| Compound | Symmetry | Functional | Onset of direct absorption at 1 per μm [eV] | Computed onset above band gap [eV] | Onset of direct absorption at 10 per μm [eV] | Direct absorption at 589 nm [per μm] | Efficiency of an ideal solar cell 0.5 μm thick by direct absorption [%] |
|---|---|---|---|---|---|---|---|
| Co(HSeO3)2·2H2O | #14 | r2SCAN+U+rVV10 shifted to the HSE06 gap | 5.25 | 0.82 | 5.82 | 0.00 | 0.0 |